Calculated properties

| compound | case | method | remark | result |
|---|---|---|---|---|
| 4H-SiC | C-on-Si antisite defect complexed with vanadium on the Si site, 4H polytype, charge +1, Cs symmetry, local vibrational mode: the 2nd highest of 6 found about its light atoms, mostly of atoms other than the defect's C, in a phonon gap | r²SCAN | its lab check passed, but had no case like this; the defect has a further local mode, which wasn't calculated | harmonic wavenumber 706 cm-1 |
| gaseous Rh(thd) | name: (2,2,6,6-tetramethyl-3,5-heptanedionato)rhodium | G0W0@ωB97X-D3(BJ)//ωB97X-D3(BJ) | not checked against measurements; a ground state's spin is unsure; spin-contaminated | binding energy of occupied level 7 (counted from the highest, with levels of like energy grouped) 11.7 eV; binding energy of occupied level 8 (counted from the highest, with levels of like energy grouped) 12.6 eV; binding energy of occupied level 9 (counted from the highest, with levels of like energy grouped) 12.7 eV; binding energy of occupied level 10 (counted from the highest, with levels of like energy grouped) 12.9 eV; binding energy of occupied level 11 (counted from the highest, with levels of like energy grouped) 13.0 eV; binding energy of occupied level 12 (counted from the highest, with levels of like energy grouped) 13.1 eV |
| the reaction Rh(C2H4)2(Cp)* → Rh(cyclo[CCHCHCHCH])(C2H4)2* + H* on Al/Rh-terminated RhAl(110) | - | harmonic transition-state theory on r2SCAN+rVV10//rev-vdW-DF2 | the same calculation in rev-vdW-DF2 missed its lab check on barriers; an adsorbate's ring lies on the surface, and has nearly left its metal | log10 of the backward rate constant in s⁻¹ (300 °C, per site at unit coverages) -2.9 |
| clean AlN(101̄0) slab | surface Al atom (bonded to 3 N, and to Cl of the adsorbate; level with the adsorbate-free surface's top heavy atom; Al-N 1.78 to 1.90 Å, Al-adsorbate Cl 2.29 Å; one of 2 alike) beside intact adsorbed TaCl5, adsorbate coverage of 1.08 per nm² | r2SCAN on r2SCAN+rVV10 geometries | partly dissociated, with a bond stretched by over 18%; at best metastable, as a reacted form is lower | Bader charge of Al (ground state) 2.38 e; Bader charge of Al (with the core hole, counting its charge) 2.62 e |